Computed values

Formula, Method, Remark, Vibrational thermal conductivity at 300 K [W/(m K)]
FeCoNbAgB glass (atomic ratio Fe:Co:Nb:Ag:B = 74.8:5:2:0.2:18), r²SCAN, a learned potential made the glass; this method failed its lab check, 0.92
FeNiP glass (atomic ratio Fe:Ni:P = 50:33:17), r²SCAN, a learned potential made the glass; this method failed its lab check, 0.87
FeCrNb glass (atomic ratio Fe:Cr:Nb = 69:21:10), r²SCAN, a learned potential made the glass; some cells are partly ordered; this method failed its lab check, 0.90
"Co-B-P glass (23 at.% B and 11 at.% P, balance Co)", r²SCAN, a learned potential made the glass; this method failed its lab check, 0.85
FeTaB glass (atomic ratio Fe:Ta:B = 69:5:26), r²SCAN, a learned potential made the glass; this method failed its lab check, 0.82
FeMoB glass (atomic ratio Fe:Mo:B = 70:12:18), r²SCAN, a learned potential made the glass; this method failed its lab check, 0.86
CoNbP glass (atomic ratio Co:Nb:P = 64:14:22), r²SCAN, a learned potential made the glass; this method failed its lab check, 0.77
NiAlP glass (atomic ratio Ni:Al:P = 80:14:6), r²SCAN, a learned potential made the glass; some cells are partly ordered; this method failed its lab check, 0.88
FeCoBP glass (atomic ratio Fe:Co:B:P = 56:20:16:8), r²SCAN, a learned potential made the glass; this method failed its lab check, 0.90
amorphous Ni75B25, r²SCAN, a learned potential made the glass; this method failed its lab check, 0.96
CoYB glass (atomic ratio Co:Y:B = 59:15:26), r²SCAN, a learned potential made the glass; this method failed its lab check, 0.66
amorphous Co35Fe27B24Si14, r²SCAN, a learned potential made the glass; this method failed its lab check, 0.84
FeZrSi glass (atomic ratio Fe:Zr:Si = 64:17:19), r²SCAN, a learned potential made the glass; this method failed its lab check, 0.70
"Fe-B-Co-Zr glass (6 at.% B, 6 at.% Co and 6 at.% Zr, balance Fe)", r²SCAN, a learned potential made the glass; this method failed its lab check, 0.86
Co₄Hf glass, r²SCAN, a learned potential made the glass; this method failed its lab check, 0.60
FeYSi glass (atomic ratio Fe:Y:Si = 61:21:18), r²SCAN, a learned potential made the glass; this method failed its lab check, 0.59
FeCoB glass (atomic ratio Fe:Co:B = 55:20:25), r²SCAN, a learned potential made the glass; this method failed its lab check, 0.85
amorphous Fe72Zr13P9Co6, r²SCAN, a learned potential made the glass; this method failed its lab check, 0.76
FeCoP glass (atomic ratio Fe:Co:P = 72:17:11), r²SCAN, a learned potential made the glass; some cells are partly ordered; this method failed its lab check, 0.94
amorphous Co82C7B6P5, r²SCAN, a learned potential made the glass; this method failed its lab check, 0.92
amorphous Fe71B22C7, r²SCAN, a learned potential made the glass; this method failed its lab check, 0.90
FeP glass (atomic ratio Fe:P = 85:15), r²SCAN, a learned potential made the glass; this method failed its lab check, 0.94
amorphous Fe58B26Ta16, r²SCAN, a learned potential made the glass; this method failed its lab check, 0.57
amorphous Fe60P25Ni15, r²SCAN, a learned potential made the glass; this method failed its lab check, 0.82